[r²SCAN] ZnBeS₂ [No. 122], B substituting for Zn, 1-in-8 replacement (remark: doubtful): net spin moment of the cell = 0.330 μB, largest spin moment on one atom = 0.089 μB
[r²SCAN] LaRhSi2 [P21/m], (010) surface, 8.2 Å film: work function = 3.64 eV
[PET-OMAD-S (machine-learned potential)] Ag6InSb [P-6m2], Mg substituting for Ag (site 1 of 2), 1 in 18: substitution energy = -0.56 eV
[r²SCAN] (110) GaCuZr surface [No. 216], 6.3 Å thick: work function = 4.08 eV
[GGA-PBEsol] HBiSe2O6, sheet (remark: doubtful): ionization energy = 6.17 eV
[r²SCAN] Fr2CoF6 [Fm-3m], Cs substituting for Fr, 25% Cs: net spin moment of the cell = 9.999 μB, largest spin moment on one atom = 3.447 μB
[GGA-PBEsol] Nb₄Ta₂As₃P₃ [No. 1], Zr substituting for Nb (site 3 of 4), 1-in-16 replacement (remark: doubtful: it relaxed to a cell whose proportions differ from the given one's by over 8%): density of states within about 0.4 eV of the Fermi level = 0.314 states/eV per atom
[TM] Ga₃AgPt₄Ca₂ [No. 115]: density of states within about 0.4 eV of the Fermi level = 0.365 states/eV per atom
[r²SCAN] (112̄0) Ga₂Mo₃VC₂ surface [No. 156], 6.0 Å thick: surface energy = 2.48 J/m²
[MS1] AuK₂Br₅ [No. 107]: hole mass (harmonic mean over directions) = 0.467 m_e
[HSE06] HgZn2SSe2 [Cm], neutral S vacancy, 36-atom cell, from the pure elements: formation energy = 2.35 eV
[GGA-PBEsol] AuIrNb₆ [No. 200]: volume = 17.0 Å³ per atom
[HSE06] Cu₃P₂O₈ [No. 146], neutral H in an interstitial position, 26-site supercell (remark: not the ground state; doubtful): calculated widest gap near the Fermi level = 2.756 eV
[r²SCAN] Y5Bi4S [I4/m], (110) surface, 13.6 Å film (remark: doubtful): density of states within about 0.2 eV of the Fermi level = 0.266 states/eV per atom
[r2SCAN+D3(BJ)] (100) BiAgSF₂ surface [No. 63], 7.6 Å thick (remark: doubtful: the cells may differ in a second way, such as a distortion that only some of them made, so their differences needn't come from the stated change): calculated band gap = 2.94 eV
[HSE06] Bi₂ZnO₆ [No. 162], neutral Bi interstitial, 27-atom host supercell, chemical potentials taken from the elemental phases (remark: doubtful: it includes the strain energy of another functional's geometry): formation energy = -2.57 eV
[r²SCAN] (112̄0) AuCaP surface [No. 194], 4.2 Å thick: surface energy = 0.97 J/m²
[HSE06] La2Pt3AgSi4 [P-4m2], neutral Si vacancy (site 2 of 3), 40-atom cell: density of states within about 0.4 eV of the Fermi level = 0.374 states/eV per atom
[HSE06] RePbF₆ [No. 148], neutral Re interstitial, 32-site supercell (remark: doubtful): calculated widest gap near the Fermi level = 2.201 eV, calculated gap between filled and empty levels = 2.201 eV, net spin moment of the cell = 9 μB, largest spin moment on one atom = 2.695 μB
[r2SCAN+D3(BJ)] TiHf₂Se₂Te₄ [No. 12]: lattice constant a = 19.92 Å, lattice constant b = 3.819 Å, lattice constant c = 6.661 Å, density = 7.034 g/cm³, mean distance to the nearest neighbour = 2.708 Å, β of the conventional cell = 90.03 °
[GGA-PBEsol] RbLiTeCl6 [P312], (11-20) surface, 9.9 Å film: ionization energy = 6.48 eV
[MACE-MPA-0 (machine-learned potential)] AlCo₂W [No. 123]: shear modulus (Hill average) = 124.1 GPa, Young's modulus (Hill average) = 321.3 GPa, elastic constant C11 = 400.5 GPa, elastic constant C12 = 169.2 GPa, elastic constant C13 = 202.5 GPa, elastic constant C33 = 396.1 GPa
[r2SCAN+rVV10] Au3Ag [P63/mmc], (0001) surface, 7.2 Å film: density of states within about 0.2 eV of the Fermi level = 0.398 states/eV per atom
[SevenNet-0+D3(BJ) (machine-learned potential)] Al₂ZnSiN₄ [No. 121]: volume = 10.4 Å³ per atom
[rSCAN] Al (aluminum) [No. 225], (001) slab, 6.0 Å thick: density of states within about 0.2 eV of the Fermi level = 0.410 states/eV per atom
[PET-OMat-S (machine-learned potential)] Ca3ZnO [R-3m], In substituting for Zn, 1 in 7: substitution energy = -0.90 eV
[SCAN+rVV10] (001) KRb₄F₅ surface [No. 87], 11.1 Å thick: calculated band gap = 5.68 eV
[PET-OMat-S (machine-learned potential)] EuLaI4 [C2/c], Hf substituting for Eu, 1 in 4: substitution energy = 4.35 eV
[PET-MAD-S 1.6 (machine-learned potential)] (112̄0) NaK₄At₅ surface [No. 166], 10.0 Å thick: surface energy = 0.17 J/m²
[r²SCAN] (101̄0) In₆PtSr₂ surface [No. 164], 5.7 Å thick (remark: doubtful): density of states within about 0.2 eV of the Fermi level = 0.441 states/eV per atom
[optB88-vdW] (001) SnGe₃ surface [No. 63], 6.3 Å thick hydrogen-passivated film: surface energy relative to the bulk and H2 molecules = 0.381 J/m²
[MACE-MPA-0 (machine-learned potential)] (010) AlPt₄Sc₂Ge surface [No. 38], 7.0 Å thick: surface energy = 1.54 J/m²